## 4L MoS2 (AbA/CaC/AbA/BaB), stacking sequence read from the bottom up, capital letters denote anions
rev-vdW-DF2 results
remark: not checked against measurements
E_v vs. top-surface vacuum level: -5.576 eV
conduction band edge with respect to the vacuum level above the slab: -4.587 eV

## the reaction CH2C(O)CCO* → CHC(O)CCO* + H* on Ir(211)
rev-vdW-DF2 results
remark: not checked against measurements
ΔE_r (each adsorbed species calculated separately): -0.11 eV